Calculated properties

## Ag1 Li2 P1 S4 in #121, under +4.5% shear between [100] and [001]
r²SCAN results
remark: without LO-TO splitting
highest phonon wavenumber at q = 0 (without LO–TO splitting): 528 cm^-1

## Be1 Cd1 S1 Se1 in #26
PET-MAD-S 1.6 (machine-learned potential) results
remark: without LO-TO splitting
highest phonon wavenumber at q = 0 (without LO–TO splitting): 590 cm^-1